crystal & symmetry & theory & remark & formation energy from the elements [eV/atom] \\
\hline
Au$_7$PtHf & Imm2 & LDA & doubtful: it includes the strain energy of another functional's geometry & -0.21 \\